Simulation summary

Crystal  Symmetry  System  Method  Result
Li3IrIn4  I4/mmm, no. 139  -  r2SCAN+rVV10  shear modulus G 40 GPa; Young's modulus (Y) 101 GPa
CdGeTeO6  P312, no. 149  -  HSE06  calculated minimum direct energy gap 4.25 eV; calculated fundamental gap including spin–orbit effects 3.77 eV
TiTaN2  R-3m, no. 166  -  r²SCAN  formation enthalpy -1.49 eV atom⁻¹
α-Na2PtO3  C2/c  -  a photodiode's simulation (drift-diffusion, with HSE06's gap and AMSET on r2SCAN's bands)  photodiode 3 dB bandwidth 0.41 GHz; bandwidth-efficiency product 0.41 GHz; saturation current density J_sat 21.0 A/cm²; quantum efficiency η at λ = 193 nm 100 %
Ba2Ti11O24  P1  -  r2SCAN+rVV10  theoretical density 4.43 g cm⁻³; energy relative to the most stable decomposition products 34 meV/atom; cohesive energy 6.82 eV atom⁻¹
Hf2ZrN4  Cmcm, no. 63  -  a calculation of effective masses (r2SCAN on HSE06's structure, without spin-orbit coupling)  energy separation between the CBM and the opposite-spin conduction band edge 0.00 eV; vertical energy gap from the conduction band edge to the next band up 1.07 eV; minimum splitting between the top two valence bands near the VBM 0.25 eV; lowest hole effective mass in any crystal direction 0.38 mₑ; largest principal effective mass of holes 4.09 mₑ; energy separation between the VBM and the opposite-spin valence band edge 0.00 eV
Cu2HgSiSeS3  Cm, no. 8  gap: own, wavelength: 589, thickness: 500  r²SCAN  calculated blueshift of the optical absorption onset from the electronic band gap 0.06 eV; calculated Kane parameter Ep for the transition across the lowest direct bandgap 0.93 eV; real refractive index (589 nm) 3.06; refractive-index anisotropy at 589 nm 0.197
Sc5ZrCo4  P4/mmm, no. 123  -  r²SCAN  bulk modulus 89 GPa
HfNi5  F-43m, no. 216  -  OFR2  cell volume per atom 11.9 Å³ per atom
Ni3Cu5  R-3m, no. 166  -  r²SCAN  energy width of the hyperbolic regime 0.00 eV; chroma √(a*² + b*²) 4; color coordinate L* 86; a* value 1; b* 4; minimum plasma energy over polarizations 6.40 eV
NaCa3IrO6  R-3c, no. 167  -  Meep, on r2SCAN with the gap of HSE06  248 nm extinction ratio as a wire-grid polarizer 2.7 dB; transmission of the wire grid at 248 nm 85 %
Al4SbP3  P-43m, no. 215  -  HSE06  cell volume per atom 22.5 Å³ per atom
keithconnite (Pd20Te7)  -  -  r²SCAN  ratio of the two largest principal plasma energies (smaller/larger) 0.92; integrated solar absorptance A_sol of an optically flat surface 42 %; visible light transmission (VLT) at 10 nm film thickness 28 %; localized surface plasmon resonance quality factor −ε1/ε2 at 633 nm 0.13; power reflection coefficient at 633 nm 55 %; polarization-dependent reflectance difference (633 nm) 5 points
perovskite HoVO3  -  -  r2SCAN+U  formation enthalpy -3.33 eV atom⁻¹
B2 lithium aluminide  -  (310) slab  r²SCAN  work function Φ 3.51 eV
SrCu3Si2  C2/m, no. 12  -  r²SCAN  shear modulus G 43 GPa; Young's modulus (Y) 112 GPa